crystal & space group & case & theory & remark & energy of formation [eV/atom] \\
\hline
rhombohedral InAlSbBi & R3m & - & PBE+D3(BJ) & - & 0.04 \\
monoclinic Al4As3Sb & Cm & - & WC & doubtful: it includes the strain energy of another functional's geometry & -0.35 \\
orthorhombic TaW2 & Fmmm & - & DFT-PBEsol & - & -0.07 \\
cubic NaLiSe & F-43m & - & DFT (LDA) & doubtful: it includes the strain energy of another functional's geometry & -1.18 \\
hexagonal Sc2OSSe & P6_3mc & - & DFT (LDA) & doubtful: it includes the strain energy of another functional's geometry & -2.53 \\
orthorhombic CdZnSiS4 & Imma & - & RPBE+D3 & - & -0.56 \\
HfTa2W3C6 & Pm & - & PET-OMat-S (machine-learned potential) & - & -0.28 \\
GaS & R3m & sheet, 1 layer & PBE+D3(BJ) & - & -0.67 \\